We ran r2SCAN+rVV10 on NiCp2 adsorbed on bare monoclinic HfO2(-111) (non-dissociative adsorption, θ = 0.76 nm⁻²) and found that its shortest bond from adsorbate C to surface Hf is 2.93 Å and its largest adsorption-induced change in Ni-C bond length is -0.023 Å.